crystal	space group	system	theory	remark	result
hydroxylated monoclinic ZrO2(-111), with 2.3 terminal OH, 2.3 bridging OH and 2.3 H2O per nm²	-	reaction O-H* + Sn(NMe2)4 → O-Sn(NMe2)3* + HNMe2 (first ligand exchange), 1.33 nm² cell	ωB97M-V//r2SCAN+rVV10	r2SCAN+rVV10 missed its lab check on barriers; a barrierless path may exist; a lower path may exist; the path ends above the lowest product, and the step's own rise may be far lower	overall reaction barrier, maximum energy rise from any state to a subsequent state, including product desorption 1.05 eV
cubic yttrium oxide	Ia-3, #206	Si incorporated on the Y sublattice, 6-coordinate Y site, mean Y–O bond length 2.28 Å, spin-only moments 1 μB (charge 0) and 0 μB (charge -1), charge 0 in a higher-lying local minimum	DD-r2SCAN	it has rearranged away from the named sites; one charge is never the lowest (negative U)	E(0/−) - E_VBM 4.60 eV; E_CBM - E(0/−) 2.21 eV
interstitial O near the interfaces of the HfO2/SiO2 stack on Si(110)	-	1.1 Å into the amorphous HfO2 from interface 3, the second interface of SiO2 with HfO2, bonded to 3 Hf + 1 O at charge 0, bonded to 2 Hf at charge -2	TASK	one site in one model; shallow levels aren't counted; its depth differs with its charge	equilibrium charge state for any Fermi level position in the Si gap -2 e
pristine copper (111) substrate	-	surface Cu atom (bonded to 9 Cu, and to Al of the adsorbate; level with the adsorbate-free surface's top heavy atom; one of 2 alike) beside the adsorbed product of the step AlMe2(OiPr) → AlMe(OiPr)* + Me*, surface coverage 1.14 nm⁻²	r2SCAN on r2SCAN+rVV10 geometries	the product may have lower forms	atoms-in-molecules (AIM) charge on Cu in the ground state -0.35 e; net Bader charge of the core-ionized copper atom, core-hole charge included 0.16 e; initial-state ΔBE(Cu 2p3/2) range across like atoms (max − min) 0.05 eV
interstitial H near the interfaces of the Hf0.5Zr0.5O2/SiO2 stack on Si(001)	-	1.7 Å into a-SiO2 from interface 2 (first SiO2-Hf0.5Zr0.5O2 interface), bonded to 1 O for q = +1, to 2 Hf for q = -1	HSE06	one site in one model; its depth differs with its charge; this method missed its lab check	+1/-1 trap level above the silicon valence band edge 0.54 eV; trap level depth Ec − Et for the +1/-1 transition, relative to Ec of silicon 0.59 eV; ε(+1/-1) − E_VBM, a-SiO2 4.14 eV; Ec − E(+1/-1), amorphous SiO2 3.33 eV; ε(+1/-1) − E_VBM, a-Hf0.5Zr0.5O2 3.64 eV; Ec − E(+1/-1), amorphous Hf0.5Zr0.5O2 1.67 eV
beta-gallium oxide	-	K incorporated on the Ga sublattice, charge +2, spin 2, on the Ga site with 4 O at a mean 1.84 Å, about C1 symmetry, nucleus: Ga with 6 O at 1.87 to 2.10 Å, 5.03 Å from the atom with the most spin	PBEsol on HSE06 geometries	a lower, rearranged state exists; the ground state is unsure; the isotropic part lacks core polarization	⁶⁹Ga isotropic hyperfine coupling -20.0 MHz; b(⁶⁹Ga) (axial hf term, A∥ = a + 2b) -0.16 MHz
Be-doped orthorhombic Pbcn HfO2 with 3.12% of cation sites doped and charge-compensating O vacancies on 1.56% of O sites	-	0% biaxial strain relative to the polar phase's (001) plane, lowest-energy orientation for this phase, one Hf31BeO63 SQS cell	HSE06 on r2SCAN+rVV10 geometries	not checked against measurements	highest occupied level relative to that of the polar Pca2_1 film, aligned at the anions -0.22 eV; CBM position referenced to the CBM of the polar Pca21 film, using anion alignment 0.12 eV
the reaction 5 MoO2Cl2(g) + 3 SiCl4(g) + 21 H2(g) → Mo5Si3(s) + 22 HCl(g) + 10 H2O(g)	-	-	ωB97M-V with measured sublimation enthalpies and rev-vdW-DF2's formation energy of the solid	this method missed its lab check	298 K reaction enthalpy 0.02 eV
gaseous PCl2(hmds)⁻	-	doublet, anion of: (bis(trimethylsilyl)amino)dichlorophosphine	ωB97X-D3(BJ)	-	shortest distance from the central phosphorus atom to a ligand chlorine atom 2.428 Å; max. central atom-ligand distance d(P-Cl) 2.440 Å; P–N separation 1.692 Å; chlorine–phosphorus–chlorine angle 174 °; Cl-P-N bond angle 93 °
reaction Ni(iPr-amd)* → Ni* + iPr-amd* on Al-terminated Ni2Al3(10-11)	-	iPr-amd: N,N'-diisopropylacetamidinate	RPBE//rev-vdW-DF2	this method puts whole depositions too far uphill	reaction energy at infinite separation of the adsorbed species -0.37 eV
amorphous In-Ga-Zn oxide (In:Ga:Zn = 1:4:1)	-	H atom (of a hydroxyl; nearest O at 0.989 and 1.92 Å; its O has Ga at 2.08 Å (which has 5 O), In at 2.18 Å (5 O), In at 2.38 Å (6 O)) at interstitial H (charge +1; as a hydroxyl; nearest metals Ga at 2.4 Å, Zn at 2.5 Å, In at 2.6 Å, In at 2.8 Å and Zn at 3.4 Å)	r2SCAN	such values missed their lab check, which had only other elements; a learned potential made the glass	C_Q (e²qQ/h) of ²H 0.227 MHz; quadrupole asymmetry parameter η 0.04
unsupported 7-cation-layer slab model of the (0001) surface of α-Al2O3 (corundum, R-3c)	-	4.8 × 4.8 × 13.0 Å indexing cell, p(2×2), bare, 1 Sc_Al per 78 Å² cell, dopants away from both surfaces in the middle layers	r2SCAN on r2SCAN+rVV10 geometries	not checked against measurements	solution energy (taking up bixbyite Sc2O3 and giving off corundum) 1.096 eV per Sc; abs. change in face-to-face E_vac offset (doped vs. undoped) 0.16 eV
orthorhombic rhodium silicide	Pnma, #62	Fe interstitial	PBEsol on r2SCAN geometries	not checked against measurements	E_sol(Fe) vs. bulk Fe 2.18 eV
gaseous GeH2Br2	-	name: dibromogermane	binary-encounter-Bethe (BEB) theory on G0W0 levels//ωB97X-D3(BJ)	not checked against measurements	electron-impact ionization rate constant (Maxwellian EEDF, Te = 2 eV) 3.6e-16 m³/s; electron-impact ionization rate constant (Maxwellian EEDF, Te = 3 eV) 3.2e-15 m³/s; electron-impact ionization rate constant (Maxwellian EEDF, Te = 5 eV) 2.1e-14 m³/s; electron-impact ionization rate constant (Maxwellian EEDF, Te = 10 eV) 1e-13 m³/s
a-InGaZnO4 model prepared by cooling at 270 K/ps	-	O atom (bonded to 1 Ga and 3 Zn; 3.63 Å from the defect) at an O vacancy with one H 4.0 Å away (charge -1; as H on metal; the missing O was bonded to 2 In and 1 Ga; the metals nearest to the vacant site are Zn at 1.7 Å, In at 2.0 Å, In at 2.5 Å, Zn at 3.0 Å and Ga at 3.5 Å)	r2SCAN	not checked against measurements; a learned potential made the glass; it may ionize in a larger cell; metals trap two of the electrons, and in HSE06 such forms are almost never as stable as charge +1; without the cell's charged background, about 0.2 eV higher per unit of positive charge; with the core hole its sign may differ	O 1s XPS binding energy shift (initial-state approximation) referenced to the mean of all O sites in the defect-free film 0.69 eV; initial-state contribution to the O 1s binding energy shift, referenced to the same atom with no defect present 0.41 eV
the reaction HCHO* → HCO* + H* on Rh(111) precovered with 1.9 (EtCp) per nm²	-	1.57 nm² cell	harmonic transition-state theory on optB88-vdW//rev-vdW-DF2	the same calculation in rev-vdW-DF2 missed its lab check on clean surfaces' barriers	log10 k_fwd (s⁻¹) at 200 °C 11.8; log10 k_fwd (s⁻¹) at 300 °C 12.0; log10 k_fwd (s⁻¹) at 400 °C 12.2; log10 kb (s⁻¹ per site, unit coverages) at 300 °C 6.4
α-cristobalite SiO2(101) with 4.9 single silanols per nm²	-	reaction O-SiH2(NEt2)* + H2 → O-SiH3* + HNEt2 (co-reactant's ligand exchange; following O-H* + SiH2(NEt2)2 → O-SiH2(NEt2)* + HNEt2; the grafted Si is bonded to one O of the surface), 1.63 nm² cell	transition-state theory on HSE06-D3(BJ)//r2SCAN+rVV10	r2SCAN+rVV10 missed its lab check on barriers; a lower path may exist	log_10 r for barrier crossing from the gas phase (r in s⁻¹ per unoccupied site, p = 1 Torr, T = 100 °C) -20.2; log_10 r for barrier crossing from the gas phase (r in s⁻¹ per unoccupied site, p = 1 Torr, T = 200 °C) -15.1; log_10 r for barrier crossing from the gas phase (r in s⁻¹ per unoccupied site, p = 1 Torr, T = 300 °C) -11.8; log_10 r for barrier crossing from the gas phase (r in s⁻¹ per unoccupied site, p = 1 Torr, T = 400 °C) -9.5
monoclinic arsenic triselenide	C2/m, #12	Ta interstitial, at the chemical-potential limit giving the lowest formation energy, Δμ(Ta) = -2.43 eV (elemental reference)	r2SCAN+rVV10 with HSE06 band edges	a lower state may be missing; the guest may have taken a host atom's site; an unsure finite-size correction; not checked against measurements	E_form at the VBM (q = +5) 0.36 eV
amorphous multicomponent oxide with In, Ga and Zn cations in a mole ratio of 1:2:1	-	Zn atom (bonded to 4 O; 3.84 Å from the defect) at interstitial H (charge -1; as a hydroxyl; nearest metals Ga at 2.4 Å, Zn at 2.6 Å, In at 3.0 Å, Ga at 3.1 Å and Ga at 3.5 Å)	HSE06 on r2SCAN geometries	such values missed their lab check; a learned potential made the glass; it may ionize in a larger cell; metals trap two of the electrons, and in HSE06 such forms are almost never as stable as charge +1	C_Q (e²qQ/h) of ⁶⁷Zn -11.1 MHz
Ir(100): cyclo[CH2CH2CH2CH2CH2CH2CH2CH2]* → cyclo[CH2CH2CH2CH2CH2CH2CH2CH]* + H*	-	-	RPBE//rev-vdW-DF2	not checked against measurements	reaction energy at infinite separation of the adsorbed species -0.25 eV
trigonal ditantalum nitride	P-31m, #162	platinum impurity atoms dissolved, rich limits from the elemental reference phases or the onset of spontaneous vacancy formation, neglecting secondary compound phases	optB86b-vdW on r2SCAN geometries	the same calculation in r2SCAN missed its lab check; this route is in doubt	Ta-rich equilibrium activation enthalpy of diffusion via V_Ta, with its most stable site as the zero of energy 5.69 eV; equilibrium Ea for Ta-vacancy-assisted diffusion from the ground-state site, N-rich 4.14 eV
pristine (100) facet of MgO	-	one impact of a neutral 50 eV Ar atom, incident along the normal, on a line that passes 0.62 Å from O at the top and 1.48 Å from Mg at the top, slab at 0 K	r2SCAN+rVV10 on r2SCAN geometries	not checked against measurements; one trajectory, not a mean	energy of the relaxed post-impact slab and all outgoing species at rest, relative to the initial slab plus the isolated projectile 13.74 eV
amorphous ternary oxide containing gallium and zinc in a mole ratio of 1 to 1	-	Zn atom (bonded to 4 O; 3.41 Å from the defect) at an O vacancy (charge 0; the missing O was bonded to 3 Ga; nearest metals Ga at 1.6 Å, Ga at 1.7 Å, Ga at 2.4 Å, Zn at 3.0 Å and Zn at 3.4 Å)	HSE06 on r2SCAN geometries	such values missed their lab check; a learned potential made the glass	C_Q (e²qQ/h) of ⁶⁷Zn 29.0 MHz
H-terminated Si(110) (one H per surface Si atom)	-	etch step (*Si)(*SiH)2SiH + Br2(g) → (*Si)(*SiH)2SiBr + HBr(g) (Br2 replacing H), 1.25 nm² supercell	HSE06-D3(BJ)//r2SCAN+rVV10	not checked against measurements	adsorption energy E_ads before reaction (negative = exothermic) -0.33 eV; overall reaction energy (isolated reactants to isolated products) -2.00 eV
amorphous ternary oxide containing gallium and zinc in a mole ratio of 1 to 5	-	Zn atom (with a share of the trapped electrons; neighbours O at 2.02, 2.03 and 2.11 Å; nearest metal Zn at 2.51 Å; 1.54 Å from the defect) at an O vacancy (charge 0; the missing O was bonded to 1 Ga and 3 Zn; nearest metals Zn at 1.5 Å, Zn at 1.6 Å, Zn at 1.6 Å, Ga at 2.6 Å and Zn at 3.2 Å)	r2SCAN	not checked against measurements; a learned potential made the glass; with the core hole its sign may differ	Zn 1s XPS binding energy shift (initial-state approximation) referenced to the mean of all Zn sites in the defect-free film 0.78 eV; initial-state contribution to the Zn 1s binding energy shift, referenced to the same atom with no defect present 0.76 eV
Si-Si bond cleavage in Si(SiH3)2(OH)-SiH3 (a cluster model of silicon) by OH⁻ in aqueous solution	-	microsolvated by 6 extra waters, 1 mol/L etchant, associative route	LC-ωPBE-D3(BJ)/SMD//B3LYP-D4	this method missed its lab check	overall free-energy barrier ΔG‡ (25 °C, largest climb from the reactants or any earlier minimum) 56.6 kJ/mol; log10 of the reaction rate per bond in 1/s from the Eyring equation at 25 °C with 1 M etchant 2.9
surface step AlH(N(CH3)2)* → AlH* + N(CH3)2* on the Al/Ru-terminated RuAl(110) surface	-	-	rev-vdW-DF2	this method puts whole depositions too far uphill	reaction energy at infinite separation of the adsorbed species 0.70 eV
4H-SiC	P63mc	B on Si's site next to Sc on Si's site, 4H polytype, charge 0, C1 symmetry, local vibrational mode: the highest of 3, mainly a stretch of C-B	r2SCAN	may lie within the host's longitudinal optical band	mode kinetic energy fraction on the defect B 0.35; squared amplitude of the normalized mass-weighted eigenvector on a C atom 1.61 Å from the defect B 0.24; fraction of the mode's kinetic energy on a nearby C atom 0.15; squared amplitude of the normalized mass-weighted eigenvector on a C atom 1.68 Å from the defect B 0.03; squared amplitude of the normalized mass-weighted eigenvector on a C atom 1.67 Å from the defect B 0.03; tilt of the defect B atom's oscillation direction away from the c-axis 62 °
hexagonal molybdenum ditelluride	-	N interstitial	HSE06	not converged with the cell's size; a lower state may be missing; this method missed its lab check	E(0/−) - E_VBM 0.86 eV; E_CBM - E(0/−) 0.35 eV
the reaction SiI3OCH(CH3)2* → SiI2OCH(CH3)2* + I* on Si/Ti-terminated Ti5Si3(0001)	-	-	optB88-vdW//rev-vdW-DF2	the same calculation in rev-vdW-DF2 missed its lab check; the program warned about an electronic state; it probably has a faster way to split	transition-state energy relative to the gas-phase reactant -3.29 eV
Au_3 on a bare (110)-oriented rutile TiO2 substrate	-	unreacted with the surface	r2SCAN+rVV10	this method missed its lab check; depends on the slab's thickness	energy of the non-flat (heaped or upright) geometry referenced to the flat-lying geometry -0.11 eV
amorphous Ga-Zn oxide (Ga:Zn = 2:1)	-	Ga atom (neighbours O at 1.85, 1.88, 1.89 and 1.89 Å; nearest metal Ga at 2.98 Å), defect-free, quenched sample 6	HSE06 ΔSCF on r2SCAN geometries	not checked against measurements; a learned potential made the glass	Ga 2p binding energy relative to the average for gallium in the defect-free film 0.15 eV